First-principles data

crystal & case & functional & remark & ⟨ε∞⟩ \\
\hline
Al/Mo co-substituted HfO2 (monoclinic, P21/c) with cation fractions of 12.5% and 6.25%, respectively & fully relaxed, single Hf26Al4Mo2O64 SQS & LDA & not checked against measurements & 5.12 \\
Sc/P co-substituted Hf0.5Zr0.5O2 (monoclinic, P21/c) with cation fractions of 6.25% and 6.25%, respectively & fully relaxed, single Hf14Zr14Sc2P2O64 SQS & GGA-PBEsol & not checked against measurements & 4.94 \\